{"formula": "amorphous InGaZnO4 of low density (5.53 g/cm³)", "case": "Ga atom (bonded to 5 O; 2.89 Å from the defect) at interstitial H (charge +1; as a hydroxyl; nearest metals In at 2.5 Å, In at 2.6 Å, Ga at 2.9 Å, In at 3.2 Å and In at 3.5 Å)", "xc": "r²SCAN", "remark": "not checked against measurements; a learned potential made the glass; without the cell's charged background, about 0.2 eV higher per unit of positive charge; with the core hole its sign may differ", "Ga 1s BE shift (initial state only) vs. mean Ga BE of the defect-free film [eV]": -0.33, "defect-induced initial-state shift in the Ga 1s binding energy of the same atom [eV]": 0.02}